First-principles data

Task: estimate the r2SCAN result for Cr7Al (space group I4/mmm, tetragonal) (remark: doubtful: the cells may be in different spin or electronic states, so their differences needn't come from the stated change).
Answer: bulk modulus B 248 GPa